With r2SCAN+rVV10, we obtain for HfRu(110) on top of c-BN(110) a smallest cross-interface atomic separation of 2.09 Å and an interface dipole potential of -0.446 eV.

With r2SCAN+rVV10, we obtain for LuRh2(110) on top of SrO(100), fit 2 a smallest cross-interface atomic separation of 2.15 Å and an interface dipole potential of 2.91 eV.

Calculations on I4/mmm In(101) on I-42d AgAlS2(101) with r2SCAN+rVV10 yield a smallest cross-interface atomic separation of 2.59 Å and an interface dipole potential of -0.980 eV.

With r2SCAN+rVV10, we obtain for Au(111) on top of MgGeN2(100) a smallest cross-interface atomic separation of 2.16 Å and an interface dipole potential of 0.754 eV.

With r2SCAN+rVV10, we obtain for Sc2C(01-11) on top of LiCl(100) a smallest cross-interface atomic separation of 2.10 Å and an interface dipole potential of 0.579 eV.

Calculations on trigonal SiO2(10-10) on top of MgPSe3(0001) with r2SCAN+rVV10 yield a smallest cross-interface atomic separation of 1.60 Å.

Calculations on As2Te3(100) on top of cubic SrZrO3(100) with r2SCAN+rVV10 yield a smallest cross-interface atomic separation of 2.05 Å and an interface dipole potential of 1.35 eV.

Calculations on RuO2(101) on top of PbF2(110) with r2SCAN+rVV10 yield a smallest cross-interface atomic separation of 2.09 Å and an interface dipole potential of 1.25 eV.

Calculations on BaNbO3(110) on top of AlF3(11-20) with r2SCAN+rVV10 yield a smallest cross-interface atomic separation of 1.73 Å and an interface dipole potential of -2.47 eV.

Calculations on In(101) on top of BAs(111)B with r2SCAN+rVV10 yield a smallest cross-interface atomic separation of 2.29 Å and an interface dipole potential of -1.14 eV.

With r2SCAN+rVV10, we obtain for P3121 GeO2(10-10) on P63/mmc WS2(0001) a smallest cross-interface atomic separation of 2.58 Å.

Calculations on Ir2Si(001) on top of BAs(110) with r2SCAN+rVV10 yield a smallest cross-interface atomic separation of 2.09 Å and an interface dipole potential of -0.0191 eV.

With r2SCAN+rVV10, we obtain for hexagonal Co(0001) on top of AlPO4(0001) a smallest cross-interface atomic separation of 2.04 Å and an interface dipole potential of -0.960 eV.

With r2SCAN+rVV10, we obtain for MoB(001) on top of PbF4(001) a smallest cross-interface atomic separation of 1.37 Å and an interface dipole potential of -3.75 eV.

With r2SCAN+rVV10, we obtain for MgCu2(110) on top of BaSnO3(100), fit 3 a smallest cross-interface atomic separation of 2.01 Å and an interface dipole potential of 0.114 eV.

Calculations on Immm LiC(011) on Fd-3m C(100) with r2SCAN+rVV10 yield a smallest cross-interface atomic separation of 1.47 Å and an interface dipole potential of -3.02 eV.

Calculations on ScPt3(100) on top of cubic SrZrO3(100) with r2SCAN+rVV10 yield a smallest cross-interface atomic separation of 2.05 Å and an interface dipole potential of 3.08 eV.

With r2SCAN+rVV10, we obtain for Os(0001) on top of Ge(111), fit 2 a smallest cross-interface atomic separation of 2.46 Å and an interface dipole potential of 0.581 eV.

With r2SCAN+rVV10, we obtain for YP(100) on top of InAs(100) a smallest cross-interface atomic separation of 2.64 Å and an interface dipole potential of -0.543 eV.

Calculations on MgAu(100) on top of MgO(100) with r2SCAN+rVV10 yield a smallest cross-interface atomic separation of 2.59 Å and an interface dipole potential of 1.13 eV.

Calculations on Hf(0001) on top of Li3P(10-10), fit 2 with r2SCAN+rVV10 yield a smallest cross-interface atomic separation of 2.67 Å and an interface dipole potential of 2.61 eV.

Calculations on Fm-3m Ag(111) on Fm-3m K2S(111) with r2SCAN+rVV10 yield a smallest cross-interface atomic separation of 3.18 Å and an interface dipole potential of 1.65 eV.

With r2SCAN+rVV10, we obtain for PtAl(100) on top of AlGaN2(010) [wurtzite (10-10)] a smallest cross-interface atomic separation of 1.90 Å and an interface dipole potential of -0.0365 eV.

With r2SCAN+rVV10, we obtain for Fm-3m Ag(100) on P42/nmc ZrO2(001) a smallest cross-interface atomic separation of 2.30 Å and an interface dipole potential of 0.119 eV.

With r2SCAN+rVV10, we obtain for P-3m1 Ag2F(10-10) on P42/mnm ZnF2(110), fit 2 a smallest cross-interface atomic separation of 1.94 Å and an interface dipole potential of -0.598 eV.

Calculations on Pm-3m TbHg(110) on Ia-3 In2O3(110) with r2SCAN+rVV10 yield a smallest cross-interface atomic separation of 2.11 Å and an interface dipole potential of -0.444 eV.

Calculations on Pt6Si5(001) on top of NaCl(110) with r2SCAN+rVV10 yield a smallest cross-interface atomic separation of 2.56 Å and an interface dipole potential of 1.19 eV.

With r2SCAN+rVV10, we obtain for Ti6O(0001) on top of Li3Sb(110), fit 2 a smallest cross-interface atomic separation of 2.72 Å and an interface dipole potential of 0.965 eV.

With r2SCAN+rVV10, we obtain for Mg(0001) on top of KI(100) a smallest cross-interface atomic separation of 3.19 Å and an interface dipole potential of 0.825 eV.

With r2SCAN+rVV10, we obtain for Ni3Sn4(001) on top of NaCl(100) a smallest cross-interface atomic separation of 2.94 Å and an interface dipole potential of 0.983 eV.

With r2SCAN+rVV10, we obtain for Fm-3m NdSb(100) on Fm-3m MgO(100) a smallest cross-interface atomic separation of 2.48 Å and an interface dipole potential of 0.906 eV.

Calculations on SrHg(111) on top of AlN(11-20) with r2SCAN+rVV10 yield a smallest cross-interface atomic separation of 2.51 Å and an interface dipole potential of -0.973 eV.